ωB97X-D3(BJ) gives the gas-phase reaction WCl5 + cyclo[OSiH2OSiH2OSiH2OSiH2] → W(OSiH2OSiH2OSiH2OSiH2Cl)Cl4 (second reactant: a molecular model of a siloxane ring of four Si; surface modeled: silica) (remark: the new group bends back onto the metal, which a surface may not allow) an interatomic distance of the former W–Cl bond in the product of 5.06 Å, a product Mayer bond order for the broken tungsten–chlorine bond of 0.00, a distance between the newly bonded W and O atoms in the product of 1.83 Å, a Mayer bond order (MBO) of the newly formed W–O bond in the product of 1.19, a distance between the newly bonded Si and Cl atoms in the product of 2.05 Å and a Mayer bond order (MBO) of the newly formed Si–Cl bond in the product of 1.15. ωB97X-D3(BJ) gives WOF4 + TiCl4 → WOClF3 + TiCl3F (gas-phase ligand exchange) a new W–Cl bond length in the first product of 2.27 Å, a Mayer bond order (MBO) of the newly formed W–Cl bond in the first product of 1.13, a Hirshfeld charge of W in the first product of 0.92 e, a newly formed Ti–F bond distance in product 2 of 1.73 Å, a second-product Mayer bond order for the newly created Ti–F bond of 1.03 and a partial atomic charge of titanium in the second product (Hirshfeld method) of 0.52 e. ωB97X-D3(BJ) gives the TS of the silylation WO2Cl2(g) + SiH2Cl2(g) → WO2(SiHCl2)Cl(g) + HCl(g) (singlet PES) a r(W–Cl) for the bond being broken of 2.59 Å, a W–Cl Mayer BO (bond being broken) of 0.50, a r(H–Si) for the bond being broken of 1.99 Å, a H–Si Mayer BO (bond being broken) of 0.20, a length of the forming W–Si bond of 2.67 Å and a Mayer bond index for the forming W-Si bond of 0.64. ωB97X-D3(BJ) predicts that the transition state for the gas-phase protolysis reaction WCl5 + H2O2 → W(OOH)Cl4 + HCl (on the doublet potential energy surface) has a r(W–Cl) for the bond being broken of 2.61 Å, a W–Cl Mayer BO (bond being broken) of 0.50, a r(H–O) for the bond being broken of 1.39 Å, a H–O Mayer BO (bond being broken) of 0.24, a length of the forming W–O bond of 2.00 Å and a Mayer bond index for the forming W-O bond of 0.87.